compound  system  functional  remark  surface energy (mean of both faces, relative to the crystal and free NH3 at 0 K) [J/m2]  energy relative to the bulk wurtzite (P63mc) phase and free NH3 at 0 K [meV per cation]  energy change from the bare film (per NH3 taken up, negative if favorable) [eV]
unsupported (10-10) nanosheet of 6 cation layers taken from the wurtzite polymorph of GaN (P6_3mc)  2×1 supercell, 2 NH3 adsorbed on each surface per 33 Å² cell  LDA on r2SCAN+rVV10 geometries  not checked against measurements  -0.28  -48.6  -2.267